Compound; Symmetry; Case; Method; Change of net moment [μB]
tetragonal bismuth oxytelluride; I4/mmm, #139; neutral O monovacancy, under oxygen-rich conditions; r²SCAN; 0.0